First-principles data

Task: estimate the r²SCAN with HSE06's shift result for amorphous Te-As-Se (40 at.% As and 18 at.% Se, balance Te) (remark: a learned potential made the glass; this method failed a lab check: Tauc gap, between like materials).
Answer: calculated Tauc gap 0.977 eV

Q: What does r²SCAN give for amorphous Te-Ge-Se (27 at.% Ge and 22 at.% Se, balance Te) (remark: a learned potential made the glass)?
A: The static dielectric constant is 18.2.